First-principles data

1. GaNi3B (R-3m): r²SCAN+rVV10 computed energy band gap 0.0 eV
2. PtMo2Ti3(110) (P4/mmm), 4.4 Å film: DFT-PBEsol mean density of states in a window of roughly ±0.2 eV centred on EF 1.511 states/eV per atom
3. Au3Hf2, thin (110)-oriented layer, about 7 Å thick: DFT-PBEsol work function Φ 4.4 eV
4. AlTi2C(11-20) (R3m), 4.5 Å film: DFT (r2SCAN) computed energy band gap 0.0 eV [experiment: bulk AlTi2C (MAX phase, P63/mmc): band gap = 0 eV (a metal, no gap)]
5. Ti3Te, thin (111)-oriented layer, about 7 Å thick, with Sn for the outermost Ti: hybrid DFT (HSE06) computed energy band gap 0.0 eV
6. ordered MoSi0.5Ge1.5 (Cm), neutral vacant molybdenum site (next to 8 Ge and 2 Si), 36-atom cell: HSE12s mean density of states in a window of roughly ±0.4 eV centred on EF 0.121 states/eV per atom
7. Ta7Rh6 (R-3m), (10-11) surface, 4.4 Å film: PET-MAD-S 1.6 (machine-learned potential) specific surface energy 2.8 J/m2
8. diamond cubic Si (Fd-3m), (311) surface, 6.6 Å film, hydrogen-capped: DFT (LDA) EA 3.6 eV
9. AgAuCaSr(110) (F-43m), 10.5 Å film: rVV10 (remark: doubtful: it includes the strain energy of another functional's geometry) specific surface energy 0.7 J/m2
10. RhLaSiN (P4/nmm): r²SCAN+SOC formation enthalpy -1.4 eV per atom
11. Co7Mn (Fm-3m), neutral vacant cobalt site (next to 12 Co), 32-atom cell: DFT-PBEsol mean outward relaxation of the nearest neighbours around the defect -0.037 Å, largest host-atom relaxation distance 0.037 Å
12. AlZnCo2Ir2Ti2 (P-4m2), neutral iridium-on-titanium antisite defect (site 2 of 2), 32-atom cell: DFT (r2SCAN) mean density of states in a window of roughly ±0.4 eV centred on EF 0.369 states/eV per atom, spin polarization near EF 28.69 %, net spin magnetisation per cell 8.444 μB, highest spin magnetic moment among all atomic sites 1.441 μB
13. CoTa2 (I4/mcm), tungsten substitutional on tantalum, 1 in 16: hybrid DFT (HSE06) mean density of states in a window of roughly ±0.4 eV centred on EF 0.648 states/eV per atom
14. BiYBa (I4/mmm): optB88-vdW volume per atom 37 Å^3/atom
15. MgS (Pmmn), calcium substitutional on magnesium (site 2 of 2), 1 in 24: DFT (LDA) (remark: doubtful: it includes the strain energy of another functional's geometry) substitution energy E_sub -0.9 eV
16. La3Ba3AsP2Se3 (Cm): MS2 (remark: doubtful: it includes the strain energy of another functional's geometry) E_mix (ref. BaLaPSe and BaLaAsSe, both R3m) 0.642 meV atom⁻¹
17. Cu4AgNi(10-10) (P-3m1), 6.7 Å film: DFT-PBEsol (remark: doubtful) mean density of states in a window of roughly ±0.2 eV centred on EF 0.574 states/eV per atom
18. InZnLa (P6_3mc): MS1 mean density of states in a window of roughly ±0.4 eV centred on EF 0.302 states/eV per atom
19. BeRbCl3(010) (Cmc2_1), 20.6 Å film: hybrid DFT (HSE06) specific surface energy 0.1 J/m2
20. In3Ti4, thin (0001)-oriented layer, about 12 Å thick ({0001} on the underlying hexagonal axes), with Zn for the outermost In: HISS computed energy band gap 0.0 eV
21. NiTi5Zr2Si8 (Pm), neutral vacant silicon site (site 3 of 8), 32-atom cell: DFT-PBEsol mean density of states in a window of roughly ±0.4 eV centred on EF 0.591 states/eV per atom
22. MnZr5Sb2 (I4/mcm): DFT (r2SCAN) (remark: doubtful) min. optical phonon freq. at Γ (imag. as negative) 77.10 cm^-1
23. ZnPb3SSe3 (Amm2): PET-OMAD-S (machine-learned potential) ΘD (elastic) 158.8 K
24. Ba2As3P3 (Cm): DFT-PBEsol Voigt–Reuss–Hill shear modulus 23.07 GPa, Young's modulus E in the Hill approximation 58.69 GPa, highest Γ-point phonon frequency of the simulation cell 352.3 cm^-1, E_mix (ref. BaP3 and BaAs3, both C2/m) 36.58 meV atom⁻¹, Hill-averaged Poisson ratio 0.272, polycrystalline longitudinal sound velocity 3.907 km s⁻¹
25. Al2Cu3Co2(11-20) (R3m), 6.5 Å film: r²SCAN+rVV10 work function Φ 4.4 eV
26. ordered CuTe0.5S0.5 (P2_1): DFT-PBEsol mean density of states in a window of roughly ±0.4 eV centred on EF 0.261 states/eV per atom
27. AlAu2 (I4_1/amd), neutral gold-on-aluminum antisite defect, 30-atom cell: DFT (r2SCAN) mean outward relaxation of the nearest neighbours around the defect 0.059 Å, largest host-atom relaxation distance 0.154 Å
28. C3NH5Br, nanosheet: r²SCAN+D3(BJ)-ATM valence band maximum below the vacuum level 7.1 eV
29. Au2Cu (Pnma), (010) surface, 4.0 Å film: DFT-PBEsol mean nearest-neighbor separation 2.605 Å, slab thickness between the outermost nuclei 2.094 Å, shortest interatomic distance 2.566 Å
30. InMnTi2 (P4/mmm), thallium substitutional on indium, 1 in 8: hybrid DFT (HSE06) mean density of states in a window of roughly ±0.4 eV centred on EF 0.370 states/eV per atom
31. GaZn3ScO6 (R3m), neutral vacant zinc site (site 3 of 3), 33-atom cell: hybrid DFT (HSE06) computed width of the largest electronic gap close to EF 2.256 eV, computed E_gap (HOMO-LUMO) 0.429 eV, net spin magnetisation per cell 2 μB, highest spin magnetic moment among all atomic sites 0.672 μB
32. PtTeSe4 (P-1): rVV10 computed energy band gap 0.0 eV